Computed values

Compound & Symmetry & Case & Theory & Remark & Result \\
\hline
Ca2GaPdRh & Imm2 & - & DFT-r2SCAN & - & minimum optical phonon frequency ω_min at the Γ point (imaginary modes negative) 106.9 cm⁻¹ \\
Mo3Cu & P2/m & - & PET-OMat-S (machine-learned potential) & - & minimum optical phonon frequency ω_min at the Γ point (imaginary modes negative) 53.08 cm⁻¹ \\
BiCdNa & F-43m & - & DFT-PBEsol & doubtful & minimum optical phonon frequency ω_min at the Γ point (imaginary modes negative) 95.03 cm⁻¹ \\
Pb3Se4 & Pbam & - & DFT-r2SCAN & - & minimum optical phonon frequency ω_min at the Γ point (imaginary modes negative) 17.67 cm⁻¹ \\
K2NiF4-type rubidium tetrafluorozincate & I4/mmm & - & DFT-r2SCAN & - & minimum optical phonon frequency ω_min at the Γ point (imaginary modes negative) 78.79 cm⁻¹ \\
FeMnNb & Imma & - & MACE-MPA-0 (machine-learned potential) & - & minimum optical phonon frequency ω_min at the Γ point (imaginary modes negative) 91.59 cm⁻¹ \\
LaNRh2Si2 & I4/mmm & - & DFT-HSE06 & - & minimum optical phonon frequency ω_min at the Γ point (imaginary modes negative) 107.2 cm⁻¹ \\
AlGaNP & R3m & at 4 GPa & DFT-r2SCAN & - & minimum optical phonon frequency ω_min at the Γ point (imaginary modes negative) 114.7 cm⁻¹ \\
Ag2CdGeS3Se & Cm & - & PET-OMat-S+D3(BJ) (machine-learned potential) & - & minimum optical phonon frequency ω_min at the Γ point (imaginary modes negative) 28.21 cm⁻¹ \\
Pt6TaV & Cmmm & +2.4% biaxial strain in the (001) plane, other dimensions held & DFT-r2SCAN & - & minimum optical phonon frequency ω_min at the Γ point (imaginary modes negative) 44.83 cm⁻¹ \\
Cd2MgS2Te & Imm2 & - & DFT-HSE06 & - & minimum optical phonon frequency ω_min at the Γ point (imaginary modes negative) 54.15 cm⁻¹ \\
Cu2S2Se2SiZn & Fmm2 & - & SevenNet-l3i5 (machine-learned potential) & - & minimum optical phonon frequency ω_min at the Γ point (imaginary modes negative) 61.27 cm⁻¹ \\
AsAuTe4 & C2/m & +1.5% uniaxial strain along [100], other dimensions held & DFT-PBEsol & - & minimum optical phonon frequency ω_min at the Γ point (imaginary modes negative) 39.03 cm⁻¹ \\
CuSTeY & R-3m & - & PET-OMAD-S (machine-learned potential) & - & minimum optical phonon frequency ω_min at the Γ point (imaginary modes negative) 15.40 cm⁻¹ \\
CdHgTe4Zn2 & P3m1 & - & DFT-r2SCAN & - & minimum optical phonon frequency ω_min at the Γ point (imaginary modes negative) 19.83 cm⁻¹; mean κ_lat (T = 300 K) 1.966 W/m-K; lattice thermal conductivity κ_⊥ (normal to c) at 300 K 2.366 W/m-K; isotopically pure lattice thermal conductivity κ_pure at 300 K, averaged over x, y and z 1.998 W/m-K \\
O6PbSc2Sn & R3 & +3% biaxial strain in the (0001) plane & SevenNet-l3i5 (machine-learned potential) & - & minimum optical phonon frequency ω_min at the Γ point (imaginary modes negative) 68.60 cm⁻¹ \\